rev-vdW-DF2 gives the Al–Cl scission step Al(N(CH<sub>3</sub>)<sub>2</sub>)3Cl* → Al(N(CH<sub>3</sub>)<sub>2</sub>)3* + Cl* on the Al/Cu termination of η2-CuAl(001) (axes b < c < a) a TS Al···Cl distance (bond cleavage) of 2.46 Å, an imaginary frequency of the transition state (magnitude, rigid slab) of 50 cm-1, a q<sub>ads</sub>(TS), net Bader charge of -1.10 e and a ΔE<sub>ZPE</sub>‡ for the forward reaction of -0.07 eV.

rev-vdW-DF2 predicts that Al(CH<sub>3</sub>)<sub>2</sub>Cl* → Al(CH<sub>3</sub>)<sub>2</sub>* + Cl* on NiAl(110) (Al/Ni-terminated) with 1.2 nm⁻² of preadsorbed 1,4-diisopropyl-1,4-diazabutadiene (1.64 nm² cell, iPr-dad: 1,4-diisopropyl-1,4-diazabutadiene) (remark: the saddle has no imaginary mode on a rigid slab) has a TS Al···Cl distance (bond cleavage) of 3.79 Å, a q<sub>ads</sub>(TS), net Bader charge of -0.34 e and a ΔE<sub>ZPE</sub>‡ for the forward reaction of -0.02 eV.

rev-vdW-DF2 predicts that the reaction Al(dmap)Cl* → Al(dmap)* + Cl* on Al-terminated Ni2Al3(10-11) (dmap: 1-dimethylamino-2-propoxide) (remark: an earlier saddle may be higher) has a TS Al···Cl distance (bond cleavage) of 3.22 Å, an imaginary frequency of the transition state (magnitude, rigid slab) of 45 cm-1, a q<sub>ads</sub>(TS), net Bader charge of -1.37 e and a ΔE<sub>ZPE</sub>‡ for the forward reaction of -0.01 eV.

rev-vdW-DF2 predicts that the reaction AlCpCl2* → AlCpCl* + Cl* on Al-terminated D023-ZrAl3(110) has a TS Al···Cl distance (bond cleavage) of 3.13 Å, an imaginary frequency of the transition state (magnitude, rigid slab) of 48 cm-1, a q<sub>ads</sub>(TS), net Bader charge of -1.48 e and a ΔE<sub>ZPE</sub>‡ for the forward reaction of -0.01 eV.

rev-vdW-DF2 predicts that cleavage of AlCl3* into AlCl2* and Cl* on CoAl(110) with Al/Co termination and 6.6 preadsorbed Cl per nm² (supercell area of 0.91 nm²) (remark: the saddle has no imaginary mode on a rigid slab; the layer rearranges into a higher form than its reference, and a lower one may exist) has a TS Al···Cl distance (bond cleavage) of 3.19 Å, a q<sub>ads</sub>(TS), net Bader charge of -0.29 e and a ΔE<sub>ZPE</sub>‡ for the forward reaction of -0.01 eV.